First-principles data

HSE06+BSE predicts that orthorhombic Sb₂O₃ (antimony trioxide) (space group Fdd2) has a binding energy of the lowest direct exciton of 0.872 eV, an energy of the lowest bright exciton of 3.502 eV and a refractive index at 589 nm with excitons of 2.180. As measured, Sb2O3 (valentinite) has a refractive index of 2.35 (at 589 nm, orthorhombic).
HSE06+BSE predicts that orthorhombic Ag₂F₅In (space group Immm) has a binding energy of the lowest direct exciton of 1.055 eV.
HSE06+BSE gives cubic BrCl₃Na₄ (space group Pm3̄m) a binding energy of the lowest direct exciton of 0.923 eV, an energy of the lowest bright exciton of 5.283 eV and a refractive index at 589 nm with excitons of 1.734.
HSE06+BSE gives zircon (ZrSiO₄) ((110) biaxial strain, ε = +1.5%) a binding energy of the lowest direct exciton of 0.893 eV, an energy of the lowest bright exciton of 5.753 eV and a refractive index at 589 nm with excitons of 2.046. Measurements on unstrained ZrSiO4 (zircon, I41/amd) find a refractive index of 1.92 (at 589 nm, 293 K).
G0W0+BSE gives K2BaMo2O8 (space group R-3m) a binding energy of the lowest direct exciton of 2.698 eV, an energy of the lowest bright exciton of 4.569 eV and a refractive index at 589 nm with excitons of 1.772.
HSE06+BSE gives orthorhombic tridymite (SiO2) (space group C2221) (+1% biaxial strain in the (001) plane, other dimensions held) a binding energy of the lowest direct exciton of 1.377 eV and a refractive index at 589 nm with excitons of 1.533. Experiment gives unstrained SiO2 (amorphous) a refractive index of 1.46 (glass). Experiment gives unstrained SiO2 (α-quartz, P3121) an exciton binding energy of 0.6 eV (single crystal, approximate, absorption edge minus first exciton peak).
HSE06+BSE gives rhombohedral HgO₃Sr₂ (space group R3̄m) a binding energy of the lowest direct exciton of 1.180 eV, an energy of the lowest bright exciton of 3.215 eV and a refractive index at 589 nm with excitons of 2.057.
HSE06+BSE gives K3Cl2Br (space group P-3m1) a binding energy of the lowest direct exciton of 1.046 eV, an energy of the lowest bright exciton of 4.693 eV and a refractive index at 589 nm with excitons of 1.736.
HSE06+BSE predicts that hexagonal O₃PdRa (space group P6₃mc) has a binding energy of the lowest direct exciton of 1.484 eV.
HSE06+BSE predicts that rhombohedral AlInO₆SnSr (space group R3) has a binding energy of the lowest direct exciton of 0.623 eV and a refractive index at 589 nm with excitons of 1.877.
HSE06+BSE gives hexagonal CuLaO₂ (space group P6₃/mmc) (remark: doubtful) a binding energy of the lowest direct exciton of 0.723 eV, an energy of the lowest bright exciton of 3.466 eV and a refractive index at 589 nm with excitons of 2.254.
G0W0+BSE gives β-selenium dioxide ((001) biaxial strain, ε = +0.8%) a binding energy of the lowest direct exciton of 1.039 eV, an energy of the lowest bright exciton of 4.812 eV and a refractive index at 589 nm with excitons of 2.104. Measurements on unstrained SeO2 (P42/mbc) find a refractive index of 1.76 (at 589 nm).